Computed values

crystal	space group	system	method	remark	result
Te	R$\bar{3}$, no. 148	$\mathrm{Li_{i}}$, in the growth that favours it most	r²SCAN+rVV10 with HSE06 band edges	-	energy of formation for net charge +1 with the electron chemical potential at the VBM -0.41 eV; energy of formation for net charge 0 with the electron chemical potential at the VBM 0.48 eV
AgVO3·H2O	Pnma	Ag vacancy, in the growth that favours it most	r²SCAN+rVV10 with HSE06 band edges	further charges may be stable	energy of formation for net charge 0 with the electron chemical potential at the VBM 1.27 eV; energy of formation for net charge -1 with the electron chemical potential at the VBM 2.26 eV